Compound	Space group	System	Theory	Remark	Result
SnTaO3	C2	P in an interstitial position	a hydrogen-like model (on r2SCAN's band mass)	a hydrogen-like estimate	donor energy level below the bottom of the conduction band 0.00 eV; deepest defect level measured from the nearest band edge 0.01 eV
tetragonal perovskite BaTiO3	-	(100) facet, slab: large	the study of adsorption in HSE06 (starting from r2SCAN's structures)	-	ΔE_ads(OH) at the HSE06 level 1.18 eV
TbCuSb2	P4/nmm	-	r²SCAN	-	crystal density 8.46 g/cm^3; E_hull (compound itself excluded from the hull) -6 meV/atom; density of states at the Fermi energy 0.29 per eV per atom
HfRhSi	Pnma	dilute Ni dopant	r²SCAN	-	enthalpy of dissolution per Ni atom -0.87 eV; Ni solution enthalpy at saturation 0.15 eV; Ni impurity relaxation volume Ω_rel -3.3 Å³
Ba12CaAu7	R-3	(11-20) surface	the study of adsorption in HSE06+D4 (starting from r2SCAN's structures)	-	adsorption energy ΔE_H calculated with HSE06+D4 -0.58 eV; HSE06-D4 adsorption energy of CO -1.26 eV; E_ads(H) − E_ads(CO) (HSE06+D4) 0.68 eV
Dy2Pt9Ge3	C2/c	-	r²SCAN	4f moments left out	total magnetic moment per atom 0.00 μB/atom
Ca2Ni12Si7	P-6	-	r²SCAN	-	ΔE_f -0.56 eV per atom
Hf2N2S	P-3m1	-	r²SCAN	-	calculated energy band gap 1.20 eV
SnIBr	Pnma	(101) facet	r2SCAN+rVV10	-	ionisation energy 6.23 eV
Zr4CoBi2	I4/mcm	-	r²SCAN	-	ΔE_f -0.42 eV per atom
ThBi	Pm-3m	(221) surface	r²SCAN	-	surface energy γ 0.77 J/m²
Mn3MoS6	P-1	-	r²SCAN	-	crystal density 4.17 g/cm^3; E_hull (compound itself excluded from the hull) 154 meV/atom; E_coh 4.13 eV per atom; density of states at the Fermi energy 0.19 per eV per atom
YVO3	Pnma	(201) facet	r2SCAN+U	-	surface energy γ 1.63 J/m²
Sr2Fe2OSe2F2	I4/mmm	-	r2SCAN+U	-	bulk elastic modulus 72 GPa
Pb8ZrTi7O24	Pm-3m	-	HSE	-	V/N 12.3 Å³/atom
Sc5VRu6	Cmmm	(001) facet	r²SCAN	-	surface energy γ 2.19 J/m²
MnPd7	Fm-3m	(111) facet	r²SCAN	-	adsorption energy of the undissociated CH4 molecule with the r²SCAN meta-GGA -0.10 eV
SrCu3As2	P-3m1	-	r2SCAN+rVV10	-	V/N 17.6 Å³/atom
Ba2SnAs2	P2_1/c	-	r2SCAN+rVV10	-	modulus of rigidity 21 GPa; elastic modulus (E) 54 GPa
Mg3Rh3Bi	R-3m	-	r²SCAN	-	total magnetic moment per atom 0.00 μB/atom
Ta5Ru6Rh	Immm	(123) facet	GGA-PBEsol	-	surface energy γ 2.59 J/m²
Sn5O6	P2_1/c	-	the study of doping limits (r2SCAN+rVV10, against HSE06's band edges)	-	CBM energy minus n-type Fermi-level pinning energy -0.18 eV; Fermi-level limit for hole doping, measured upward from the top of the valence band 0.02 eV
Nb6FeRh	Pm-3	(111) facet	r2SCAN+rVV10	-	surface energy γ 2.94 J/m²
Hf2Nb3Si4	P2_1/c	-	r²SCAN	-	elongation of the equilibrium crystal habit 1.01; flatness of the Wulff construction 1.11; area fraction of the dominant facet family in the Wulff shape 18 %; average surface energy γ_avg of the Wulff particle 2.232 J/m²; formation energy at a particle size of 5 nm -0.576 eV per atom; sphericity of the equilibrium crystal shape 0.95